Compound, Symmetry, Case, Functional, Result
Hf3N2, R-3c, -, r²SCAN, lattice constant a 5.553 Å; lattice constant c 15.42 Å; density 13.64 g/cm³; mean distance to the nearest neighbour 2.230 Å; shortest distance between two atoms 2.230 Å
intermetallic TaIr₃Al₂, P4/mmm, "aluminum-site indium, 1 in 8", r²SCAN, lattice constant a 2.931 Å; lattice constant c 10.12 Å; mean distance from the doped site to its 8 nearest neighbours 2.671 Å; change in volume per atom 2.160 %